Computed values

Task: estimate the PBEsol on HSE06 geometries result for a cobalt atom occupying a hafnium lattice site in hafnium silicate (I41/amd) (charge -1, spin 2, about C2v symmetry, nucleus: O with 1 Si at 1.59 Å and 1 Hf at 2.01 Å, 2.64 Å from the atom with the most spin, mean of 2 alike).
Answer: ¹⁷O A_iso -1.07 MHz, ¹⁷O dipolar hyperfine coupling T (A∥ = a_iso + 2T) -1.64 MHz, electric quadrupole interaction constant eQV_zz/h of O-17 -3.02 MHz and site spin magnetisation (Voronoi-cell integration) 0.030 electrons